DFT results

compound & case & functional & remark & ¹⁷O QCC (C_Q) [MHz] \\
\hline
non-crystalline InGaZnO$_{4}$ & O atom (bonded to 2 In and 1 Ga; 2.96 Å from the defect) at an O vacancy holding one H (charge -1; as H on metal; the missing O was bonded to 3 In and 1 Zn; nearest metals Zn at 1.5 Å, Zn at 1.7 Å, Zn at 1.8 Å, Zn at 2.4 Å and Zn at 3.2 Å) & LAK on r²SCAN geometries & such values missed their lab check; a learned potential made the glass; metals trap two of the electrons, and in HSE06 such forms are almost never as stable as charge +1; includes a lasting rearrangement of the glass & 2.96 \\